Compound  System  Method  Remark  Result
the reaction Mo((CH3)3CN)2Cl2* + Zn* → Mo((CH3)3CN)2Cl* + ZnCl* on Mo(110)  -  harmonic transition-state theory on rev-vdW-DF2  this method missed its lab check on barriers  log10 of the forward rate constant in s⁻¹ (200 °C, per site at unit coverages) 7.7; log10 of the forward rate constant in s⁻¹ (300 °C, per site at unit coverages) 8.7; log10 of the forward rate constant in s⁻¹ (400 °C, per site at unit coverages) 9.4; log10 of the backward rate constant in s⁻¹ (300 °C, per site at unit coverages) 12.1
the reaction Ru(tmm)* + O* → Ru* + CH2C(CH2)CH2O* on Ru(10-11)  tmm: trimethylenemethane  harmonic transition-state theory on optB88-vdW//rev-vdW-DF2  the same calculation in rev-vdW-DF2 missed its lab check on barriers; the saddle is only one stage's, and another may be higher; DFT didn't follow the whole path  log10 of the forward rate constant in s⁻¹ (200 °C, per site at unit coverages) -8.4; log10 of the forward rate constant in s⁻¹ (300 °C, per site at unit coverages) -4.6; log10 of the forward rate constant in s⁻¹ (400 °C, per site at unit coverages) -1.9; log10 of the backward rate constant in s⁻¹ (300 °C, per site at unit coverages) 4.8
reaction Rh(cod)* → Rh* + cod* on Rh(111)  cod: 1,5-cyclooctadiene  harmonic transition-state theory on RPBE//rev-vdW-DF2  a much lower path may exist; DFT didn't follow the whole path  log10 of the forward rate constant in s⁻¹ (200 °C) -10.4; log10 of the forward rate constant in s⁻¹ (300 °C) -6.4; log10 of the forward rate constant in s⁻¹ (400 °C) -3.7; log10 of the backward rate constant in s⁻¹ (300 °C, per site at unit coverages) 8.3
reaction Ir(C2H4)2(acac)* + O* → Ir(C2H4)2* + CH3C(O)2CHC(CH3)O* on Ir(211)  acac: acetylacetonate  harmonic transition-state theory on RPBE//rev-vdW-DF2  only an estimate, as no saddle converged  log10 of the forward rate constant in s⁻¹ (200 °C, per site at unit coverages) -11.1; log10 of the forward rate constant in s⁻¹ (300 °C, per site at unit coverages) -6.8; log10 of the forward rate constant in s⁻¹ (400 °C, per site at unit coverages) -3.7; log10 of the backward rate constant in s⁻¹ (300 °C, per site at unit coverages) -16.8
adsorbed Si$_3$H$_8$ + adsorbed Cl → adsorbed SiH$_3$SiH$_2$SiH$_2$ + adsorbed HCl on Si-terminated CoSi$_2$(111)  -  harmonic transition-state theory on r2SCAN+rVV10//rev-vdW-DF2  the same calculation in rev-vdW-DF2 missed its lab check on barriers; an adsorbed state has a lower form, perhaps behind a barrier; a lower path, on which other bonds change too, may exist; a lower minimum lies just before the saddle; DFT didn't follow the whole path  log10 of the forward rate constant in s⁻¹ (200 °C, per site at unit coverages) 4.3; log10 of the forward rate constant in s⁻¹ (300 °C, per site at unit coverages) 5.7; log10 of the forward rate constant in s⁻¹ (400 °C, per site at unit coverages) 6.7